Computed values

LDA+SOC predicts that the (10-10) surface of PdAuSb2 (P-3m1) (3.7 Å film) has a work function of 5.01 eV. HSEsol predicts that a (010)-oriented NbCoAl surface (#62) (3.9 Å thick film) has a work function of 4.71 eV. HSE06 hybrid DFT gives a (11-20)-oriented BaPd2Ge surface (#194) (6.6 Å thick film) (remark: doubtful) a work function of 2.91 eV. r2SCAN meta-GGA predicts that an ultrathin sheet of TaSe2 has a work function of 5.55 eV.